{"compound": "strontium gallium tin selenide Sr2GaSnSe5", "space_group": "Cmc21, no. 36", "method": "r²SCAN+rVV10", "field gradient Vzz (Ga) [×10²¹ V/m²]": -3.63, "field gradient's asymmetry (Ga)": 0.55, "quadrupole coupling size (Ga) [MHz]": 15.0, "highest NQR line (Ga) [MHz]": 7.89, "field gradient Vzz (Sn) [×10²¹ V/m²]": -3.96, "field gradient's asymmetry (Sn)": 0.40}
{"compound": "vanadium manganese gallium carbide V4Mn2Ga3C3", "space_group": "C2/c, no. 15", "method": "r2SCAN meta-GGA", "field gradient Vzz (Mn) [×10²¹ V/m²]": 1.23, "field gradient's asymmetry (Mn)": 0.57, "quadrupole coupling size (Mn) [MHz]": 9.83, "highest NQR line (Mn) [MHz]": 2.79}
{"compound": "calcium manganese nitride Ca2MnN2", "space_group": "C2/m, no. 12", "method": "r2SCAN meta-GGA", "field gradient Vzz (Mn) [×10²¹ V/m²]": -9.75, "field gradient's asymmetry (Mn)": 0.12, "quadrupole coupling size (Mn) [MHz]": 77.8, "highest NQR line (Mn) [MHz]": 23.3}
{"compound": "radium lanthanum zinc oxide RaLa2ZnO5", "space_group": "I4/mcm, no. 140", "method": "r2SCAN meta-GGA", "field gradient Vzz (Zn) [×10²¹ V/m²]": -5.87, "field gradient's asymmetry (Zn)": 0.00, "quadrupole coupling size (Zn) [MHz]": 17.3, "highest NQR line (Zn) [MHz]": 5.20}
{"compound": "Ba3Sr12Ca", "space_group": "P4/mmm", "method": "r2SCAN meta-GGA", "field gradient Vzz (Ca) [×10²¹ V/m²]": -0.08, "field gradient's asymmetry (Ca)": 0.00, "quadrupole coupling size (Ca) [MHz]": 0.075, "highest NQR line (Ca) [MHz]": 0.016}
{"compound": "Ti-Mo-Rh compound Ti5MoRh4", "space_group": "P4/mmm, no. 123", "method": "r2SCAN meta-GGA", "field gradient Vzz (Mo) [×10²¹ V/m²]": 10.1, "field gradient's asymmetry (Mo)": 0.00, "quadrupole coupling size (Mo) [MHz]": 5.37, "highest NQR line (Mo) [MHz]": 1.61}
{"compound": "Ca2LaSc", "space_group": "P4mm", "method": "r2SCAN meta-GGA", "field gradient Vzz (La) [×10²¹ V/m²]": -2.94, "field gradient's asymmetry (La)": 0.00, "quadrupole coupling size (La) [MHz]": 14.6, "highest NQR line (La) [MHz]": 3.14, "field gradient Vzz (Sc) [×10²¹ V/m²]": 2.87, "field gradient's asymmetry (Sc)": 0.00}
{"compound": "C4H8F4O2Te", "space_group": "C2/c, no. 15", "method": "r²SCAN+rVV10", "field gradient Vzz (O) [×10²¹ V/m²]": -18.0, "field gradient's asymmetry (O)": 0.81, "quadrupole coupling size (O) [MHz]": 11.2, "highest NQR line (O) [MHz]": 3.05, "field gradient Vzz (Te) [×10²¹ V/m²]": -38.6, "field gradient's asymmetry (Te)": 0.16}
{"compound": "magnesium platinum germanide MgPt4Ge2", "space_group": "P42/mnm, no. 136", "method": "r2SCAN meta-GGA", "field gradient Vzz (Mg) [×10²¹ V/m²]": 1.19, "field gradient's asymmetry (Mg)": 0.71, "quadrupole coupling size (Mg) [MHz]": 5.71, "highest NQR line (Mg) [MHz]": 1.58, "field gradient Vzz (Ge) [×10²¹ V/m²]": 6.97, "field gradient's asymmetry (Ge)": 0.61}
{"compound": "C16H32CuN14O6", "space_group": "P-1, no. 2", "method": "r²SCAN+rVV10", "field gradient Vzz (Cu) [×10²¹ V/m²]": -7.04, "field gradient's asymmetry (Cu)": 0.17, "quadrupole coupling size (Cu) [MHz]": 37.5, "highest NQR line (Cu) [MHz]": 18.8}
{"compound": "C12H10CuN2O6", "space_group": "Cc", "method": "r²SCAN+rVV10", "field gradient Vzz (Cu) [×10²¹ V/m²]": -12.8, "field gradient's asymmetry (Cu)": 0.39, "quadrupole coupling size (Cu) [MHz]": 67.9, "highest NQR line (Cu) [MHz]": 34.8}
{"compound": "Sr-Ca-Pd compound SrCa5Pd6", "space_group": "Immm, no. 71", "method": "r2SCAN meta-GGA", "field gradient Vzz (Sr) [×10²¹ V/m²]": -0.41, "field gradient's asymmetry (Sr)": 0.96, "quadrupole coupling size (Sr) [MHz]": 3.03, "highest NQR line (Sr) [MHz]": 0.465}
{"compound": "Sr-Ag-In-Sn compound SrAgInSn2", "space_group": "I-4m2, no. 119", "method": "r2SCAN meta-GGA", "field gradient Vzz (In) [×10²¹ V/m²]": -7.76, "field gradient's asymmetry (In)": 0.00, "quadrupole coupling size (In) [MHz]": 145, "highest NQR line (In) [MHz]": 24.1, "field gradient Vzz (Sn) [×10²¹ V/m²]": -11.4, "field gradient's asymmetry (Sn)": 0.46}
{"compound": "V-Fe-Ru compound V4FeRu", "space_group": "P4/mmm, no. 123", "method": "r2SCAN meta-GGA", "field gradient Vzz (Fe) [×10²¹ V/m²]": -2.45, "field gradient's asymmetry (Fe)": 0.00, "field gradient Vzz (Ru) [×10²¹ V/m²]": -2.48, "field gradient's asymmetry (Ru)": 0.00, "quadrupole coupling size (Ru) [MHz]": 27.6, "highest NQR line (Ru) [MHz]": 8.28}
{"compound": "CmBO3", "space_group": "Pnma, no. 62", "method": "r2SCAN meta-GGA", "field gradient Vzz (B) [×10²¹ V/m²]": 2.73, "field gradient's asymmetry (B)": 0.06, "quadrupole coupling size (B) [MHz]": 2.68, "highest NQR line (B) [MHz]": 1.34}
{"compound": "Sc2Ni2Sn", "space_group": "Cmmm", "method": "r2SCAN meta-GGA", "field gradient Vzz (Sc) [×10²¹ V/m²]": -1.90, "field gradient's asymmetry (Sc)": 0.12, "quadrupole coupling size (Sc) [MHz]": 10.1, "highest NQR line (Sc) [MHz]": 2.16, "field gradient Vzz (Ni) [×10²¹ V/m²]": 7.10, "field gradient's asymmetry (Ni)": 0.29}
{"compound": "Bi2Cu(SeO3)4", "space_group": "P21/c, no. 14", "method": "r²SCAN+U", "field gradient Vzz (Bi) [×10²¹ V/m²]": -13.2, "field gradient's asymmetry (Bi)": 0.45, "quadrupole coupling size (Bi) [MHz]": 134, "highest NQR line (Bi) [MHz]": 22.0, "field gradient Vzz (Cu) [×10²¹ V/m²]": -9.21, "field gradient's asymmetry (Cu)": 0.10}
{"compound": "MoRh2Cu", "space_group": "I4/mmm", "method": "r2SCAN meta-GGA", "field gradient Vzz (Cu) [×10²¹ V/m²]": -2.49, "field gradient's asymmetry (Cu)": 0.00, "quadrupole coupling size (Cu) [MHz]": 13.2, "highest NQR line (Cu) [MHz]": 6.62}
{"compound": "Tl3VSb3Se8", "space_group": "R-3m", "method": "r²SCAN+rVV10", "field gradient Vzz (Tl) [×10²¹ V/m²]": -9.91, "field gradient's asymmetry (Tl)": 0.34, "field gradient Vzz (V) [×10²¹ V/m²]": -0.75, "field gradient's asymmetry (V)": 0.00, "quadrupole coupling size (V) [MHz]": 0.945, "highest NQR line (V) [MHz]": 0.203}
{"compound": "rubidium yttrium uranium selenide Rb4Y3USe8", "space_group": "R-3m, no. 166", "method": "r²SCAN+rVV10", "field gradient Vzz (Y) [×10²¹ V/m²]": 1.42, "field gradient's asymmetry (Y)": 0.29}
{"compound": "Y2Pt3InGa4", "space_group": "P-4m2", "method": "r2SCAN meta-GGA", "field gradient Vzz (Y) [×10²¹ V/m²]": 5.63, "field gradient's asymmetry (Y)": 0.02, "field gradient Vzz (In) [×10²¹ V/m²]": -3.74, "field gradient's asymmetry (In)": 0.00, "quadrupole coupling size (In) [MHz]": 69.7, "highest NQR line (In) [MHz]": 11.6}
{"compound": "Cu3Zn(OH)6Cl2", "space_group": "P-3m1, no. 164", "method": "r²SCAN+U+rVV10", "field gradient Vzz (Cu) [×10²¹ V/m²]": -15.1, "field gradient's asymmetry (Cu)": 0.12, "quadrupole coupling size (Cu) [MHz]": 80.1, "highest NQR line (Cu) [MHz]": 40.1, "field gradient Vzz (Zn) [×10²¹ V/m²]": 4.22, "field gradient's asymmetry (Zn)": 0.00}
{"compound": "C14H13ClO4", "space_group": "P-1", "method": "r²SCAN+rVV10", "field gradient Vzz (Cl) [×10²¹ V/m²]": 34.6, "field gradient's asymmetry (Cl)": 0.11, "quadrupole coupling size (Cl) [MHz]": 68.4, "highest NQR line (Cl) [MHz]": 34.3}
{"compound": "Sc6Zn3Al", "space_group": "P21/m", "method": "r2SCAN meta-GGA", "field gradient Vzz (Al) [×10²¹ V/m²]": -0.67, "field gradient's asymmetry (Al)": 0.98, "quadrupole coupling size (Al) [MHz]": 2.36, "highest NQR line (Al) [MHz]": 0.626}